Ca3SbBO3 (P63/mmc) / r²SCAN / volume 18.2 Å³ per atom
Ba3InAs3 (Pnma) / r²SCAN / energy of formation -1.23 eV per atom
Pd12PtCu6 (21-31) surface (R-3) / r²SCAN / work function 4.99 eV
ordered AgInSe1.5S0.5 (C2), H interstitial / the study of a defect (r2SCAN+rVV10, against HSE06's band edges) / defect's formation energy in mid-gap, under the growth that favours it 1.11 eV
Zr6C2O (013) surface (Pnnm) / r²SCAN / surface energy 2.34 J/m²
Tl2HfO3 (P21/m), Al interstitial / a hydrogen-like model (on r2SCAN+rVV10's band mass) (remark: a hydrogen-like estimate) / defect's donor level by HSE06, below the conduction-band bottom 0.01 eV / defect's deepest level by HSE06, from the nearer band edge 0.09 eV
Y3CuGe2 (102) surface (Pnma) / r2SCAN+rVV10 / surface energy 1.51 J/m²
Ta4GeB (111) surface (P4/mcc) / r²SCAN / surface energy 2.92 J/m²